Calculated properties

formula & space group & system & theory & remark & result \\
\hline
amorphous In-Zn oxide (In:Zn = 1:5) & - & O atom (bonded to 1 In and 3 Zn; 2.96 Å from the defect) (the higher in coupling of 2 such) at an O vacancy (charge +2; the missing O was bonded to 2 In and 2 Zn; nearest metals Zn at 2.3 Å, Zn at 2.4 Å, In at 2.4 Å, In at 2.7 Å and Zn at 2.9 Å) & LAK on r²SCAN geometries & such values missed their lab check; a learned potential made the glass; the sign means little, as η is near 1 & quadrupole coupling C_Q of ¹⁷O -1.19 MHz \\
4H-SiC & P63mc & Al on Si's site next to Al on Si's site, in its lowest form at each charge & HSE06 & the pair may not be bound; its two charges lie on unlike sites or axes; not checked against measurements & transition level above the valence band top at a hydrostatic volume change of -1.5% (-1/-2) 0.893 eV; transition level above the valence band top at a hydrostatic volume change of +1.5% (-1/-2) 0.874 eV; transition level above the valence band top at -2% biaxial strain in the (001) plane (-1/-2) 0.940 eV; transition level above the valence band top at +2% biaxial strain in the (001) plane (-1/-2) 0.677 eV; transition level above the valence band top at -1% strain under uniaxial stress along [100] in the most favourable orientation (-1/-2) 0.911 eV; transition level above the valence band top at +1% strain under uniaxial stress along [100] in the most favourable orientation (-1/-2) 0.858 eV \\
La,Ta-codoped polar orthorhombic Hf$_{0.5}$Zr$_{0.5}$O$_{2}$ (Pca2₁) with 6.25% La and 6.25% Ta on the cation sites & - & (001) film at +2% biaxial strain, one quasi-random Hf14Zr14La2Ta2O64 cell, uniform polarization reversal with oxygen crossing the cation planes, through Pbcm & PBEsol & the same calculation in r2SCAN+rVV10 missed its lab check; real films switch at far lower fields & intrinsic coercive field from the path's steepest slope (forward) 15.6 MV/cm; intrinsic coercive field from the path's steepest slope (backward) 15.5 MV/cm \\
5-atom Fe cluster on a free-standing MoS$_{2}$ monolayer with 1/16 of the top-layer S atoms removed & - & lowest form found, unreacted with the surface & rev-vdW-DF2 & the same calculation in r2SCAN+rVV10 missed its lab check; each separated part has a vacancy of its own & binding energy per atom against isolated adatoms (positive if bound) -0.16 eV \\